Simulation summary

Task: estimate the RPBE//rev-vdW-DF2 result for the conversion of adsorbed MoO2I2 and adsorbed silicon into adsorbed MoO2I and adsorbed SiI on Mo(321) (remark: no saddle, and the path may rise further; the top lies below the separated reactants or products).
Answer: energy barrier of the proposed pathway from the isolated adsorbed reactants 1.26 eV